DFT results

formula	method	remark	free-atom-referenced adsorption energy once the atom has entered or restructured the surface [eV]
a single Co adatom on Al(111) under 1.5% of biaxial tension	r2SCAN+rVV10	this method missed its lab check on metal adatoms; functionals disagree on its spin; one such structure, met by chance	-4.869
osmium adatom on copper (110)	r2SCAN+rVV10	this method missed its lab check on metal adatoms; one such structure, met by chance	-5.696